DFT results

| Crystal | Space group | Case | Functional | Near-Fermi-level density of states (DOS, window half-width ≈ 0.2 eV) [states/eV per atom] | Degree of spin polarisation around EF [%] | Maximum local spin moment [Bohr magnetons] | Average in-plane stress (σxx + σyy)/2 (tensile > 0) [GPa] |
|---|---|---|---|---|---|---|---|
| CoMnTe2 | Pmma, No. 51 | (001) in-plane biaxial strain of -2% | PBEsol | 0.819 | -1.87 | 2.372 | -3.317 |